DFT results

free-standing (101) slab of nonpolar orthorhombic (Pbcn) HfO2 with 8 cation layers, indexed on a 4.9 × 5.7 × 5.2 Å cell, with 3 H2O taken up on each face per 41 Å² cell by one-shot HSE06 on r2SCAN+rVV10 orbitals and geometries (remark: not checked against measurements) → energy relative to the bulk monoclinic (P21/c) phase and free H2O at 0 K 51.6 meV per cation, energy of the crystal that it was cut from relative to the bulk monoclinic (P21/c) phase 65.4 meV per cation